Computed values

Formula & Space group & Method & Remark & Highest zone-center phonon [cm⁻¹] \\
\hline
Re$_2$Si & I4/mmm & PBEsol & without LO-TO splitting & 345 \\